Calculated properties

[r²SCAN+rVV10] AgPO3 [P21/c], no spin: density ρ = 4.44 g/cm^3, cohesive energy Ec = 4.73 eV atom⁻¹
[r²SCAN+rVV10] Si2Cl3F [Cm]: density ρ = 2.04 g/cm^3, energy above the convex hull of competing phases = 122 meV/atom, cohesive energy Ec = 3.93 eV atom⁻¹
[optB86b-vdW] Ta3H2S6 [Cmcm]: density ρ = 6.83 g/cm^3, energy above the convex hull of competing phases = -13 meV/atom, electronic density of states at the Fermi level N(EF) = 0.17 per eV per atom
[DFT-r2SCAN] Ac1 Ge2 Ru2 Tc2 [No. 65]: density ρ = 10.18 g/cm^3, energy above the convex hull of competing phases = 16 meV/atom, cohesive energy Ec = 5.69 eV atom⁻¹, electronic density of states at the Fermi level N(EF) = 0.31 per eV per atom
[DFT-r2SCAN] Ba4Mo5O15 [P4/m]: density ρ = 6.59 g/cm^3, energy above the convex hull of competing phases = 48 meV/atom, cohesive energy Ec = 5.86 eV atom⁻¹, electronic density of states at the Fermi level N(EF) = 0.19 per eV per atom
[rev-vdW-DF2] Au1 Br1 Cl2 [No. 12]: density ρ = 5.03 g/cm^3
[DFT-r2SCAN] Ca1 In5 Sn2 [No. 123]: density ρ = 6.69 g/cm^3, energy above the convex hull of competing phases = 67 meV/atom, cohesive energy Ec = 2.73 eV atom⁻¹, electronic density of states at the Fermi level N(EF) = 0.48 per eV per atom
[DFT-PBE] Co1 Mg1 Si2 [No. 63]: density ρ = 4.17 g/cm^3, energy above the convex hull of competing phases = 25 meV/atom, cohesive energy Ec = 4.27 eV atom⁻¹, electronic density of states at the Fermi level N(EF) = 0.36 per eV per atom